{"formula": "diamond cubic silicon", "sg": "Fd-3m", "case": "substitutional B atom neighboring a substitutional Ge atom, -1 charge state, C_3v configuration", "xc": "r2SCAN", "mean bond length d_B–Si from the defect B to its 3 nearest Si atoms (64-atom host supercell, 1×1×1 k-mesh) [Å]": 2.083, "net spin magnetic moment [μ_B]": 0}